Calculated properties

double perovskite Sr2LaBiO6 by r2SCAN meta-GGA => density 6.47 g/cm³, energy above competing phases -16 meV/atom, cohesive energy 5.26 eV/atom